First-principles data

When LuPtF7 (space group P21/c) is calculated with DFT-r2SCAN, the B0 is 62 GPa.

When SrBi2Nb2O9 (space group Cmc21) is calculated with r2SCAN+rVV10, the B0 is 74 GPa.